In₂P₂S₂Te₃Se₃ (space group P1, triclinic) was studied in LDA, where its calculated band gap equals 0.85 eV.
HfW3 (space group P4/mmm) (on the lattice of HfNb3) was studied in HSE06, where its calculated band gap equals 0.00 eV.
MgCu₂GeSe₄ (space group I-42m, tetragonal) (+3% uniaxial deformation along [001], cell otherwise fixed) was studied in rSCAN, where its calculated band gap equals 0.30 eV.
Al2SbAs (space group P4/mmm) was studied in TM, where its calculated band gap equals 0.00 eV.